Simulation summary

1. cubic ZrN(100) with a monoclinic HfZrO4(001) overlayer: r²SCAN+rVV10 (remark: this method missed its lab check) out-of-plane static dielectric constant of the film material (bulk value) 19.9, optical dielectric constant of the film's bulk crystal along the film normal 4.82
2. orthorhombic RuAs2(101) with a cubic BaO(100) overlayer: r²SCAN+rVV10 W_sep 0.89 J m-2, shortest film–substrate distance 1.89 Å, interfacial dipole shift -3.13 eV
3. largely disordered HfPt/a-Al2O3 stack, with 4.5 O/nm² at the interface: DFT (r2SCAN) (remark: a learned potential made the glass; this method failed its lab check) WF_eff 4.076 eV
4. F-43m AgI(100) on I-42d ZnSnSb2(100), fit 3: r²SCAN+rVV10 shortest cross-interface distance d_min 2.64 Å
5. orthorhombic TiGe2(111) with a hexagonal Zr5Ge3(10-11) overlayer: r²SCAN+rVV10 W_sep 3.15 J m-2, shortest film–substrate distance 2.62 Å, contact potential difference -1.05 eV
6. cubic CdS(110) with a hexagonal Ba4Ta2O9(10-10) overlayer: r²SCAN+rVV10 W_sep 0.63 J m-2, shortest film–substrate distance 2.17 Å, interfacial dipole shift -2.00 eV
7. ZnSe(001) with a ScPd3 overlayer: r²SCAN with HSE06 band edges (remark: this method failed its lab check) φBn 0.69 eV, φBp 1.60 eV
8. hexagonal PrBr3(10-11) with a NaCl-type LiH(100) overlayer: r²SCAN+rVV10 W_sep 0.15 J m-2, shortest film–substrate distance 2.89 Å, interfacial dipole shift 0.05 eV
9. Si(110) with a PtSi overlayer, with segregated Pd: r²SCAN with HSE06 band edges (remark: this method failed its lab check) φBn 0.74 eV, φBp 0.38 eV
10. Si–a-B0.8Ti0.2O1.37N0.15 interface: DFT (r2SCAN) (remark: a learned potential made the glass; this method failed its lab check) insulator mass density ρ 2.032 g cm⁻³, insulator ε∞ 2.579
11. In2Se3-oct/PtTe2 bilayer: HSE06 with r²SCAN's spin-orbit shift (remark: unreliable, as it has next to no gap) theoretical Eg(PtTe2) 0.646 eV, theoretical Eg(In2Se3-oct) 1.504 eV
12. Al in place of Si at the interface of NiSi(101) on Si(111), 1.95×10¹⁴ per cm²: DFT (r2SCAN) (remark: an idealized interface; this method failed its lab check) electron injection barrier at the contact 0.41 eV, ΦBp 0.37 eV